Simulation summary

PBEsol predicts that LaAuSb2 (P4/nmm) has a magnetic moment of 0.00 μB per atom.
r2SCAN+rVV10 gives a (100) slab of ordered Mg$_{0.75}$Zn$_{0.25}$Te (No. 31) a surface energy of 0.42 J/m².